crystal; system; theory; strain energy E_s [meV atom⁻¹]; uniaxial normal stress (compression negative) [GPa]
half-Heusler SnRhNb; -0.75% [111] uniaxial strain; r²SCAN; 0.744; -1.464